Computed values

crystal; symmetry; functional; remark; mixing energy relative to VSeBr and VSeCl in the P21/m structure [meV per atom]
monoclinic V4Se4BrCl3; Cm, no. 8; rVV10; doubtful: the cell and its end members may not have kept one structure; -22.62